DFT results

We ran r²SCAN+rVV10 on PtTiS2Se2 (P-3m1, no. 164) and found that its Hill shear modulus is 24.36 GPa, its aggregate Young's modulus Y (VRH) is 60.67 GPa, its stiffness matrix element C11 is 137.9 GPa, its stiffness matrix element C12 is 41.36 GPa, its stiffness matrix element C13 is 18.90 GPa and its stiffness matrix element C33 is 29.27 GPa.

When ZrAg2Cl6 (R-3, no. 148) is calculated with PET-MAD-S 1.6+D3(BJ) (machine-learned potential), the Hill shear modulus is 6.98 GPa, the aggregate Young's modulus Y (VRH) is 18.85 GPa, the stiffness matrix element C11 is 30.66 GPa, the stiffness matrix element C12 is 18.28 GPa, the stiffness matrix element C13 is 14.68 GPa and the stiffness matrix element C33 is 33.29 GPa.

We ran MEAM (force field) on Pd5V (Cmmm, no. 65) and found that its Hill shear modulus is 59.62 GPa, its aggregate Young's modulus Y (VRH) is 163.6 GPa, its polycrystalline Poisson's ratio ν (Hill average) is 0.372, its polycrystalline longitudinal sound velocity is 5.136 km s⁻¹, its shear sound speed (polycrystalline) is 2.320 km s⁻¹ and its elastic Debye temperature θD is 318.9 K.

When SnMgO2 (I4mm, no. 107) is calculated with LDA, the Hill shear modulus is 23.02 GPa, the aggregate Young's modulus Y (VRH) is 61.99 GPa, the stiffness matrix element C11 is 113.5 GPa, the stiffness matrix element C12 is 104.0 GPa and the stiffness matrix element C13 is 30.55 GPa.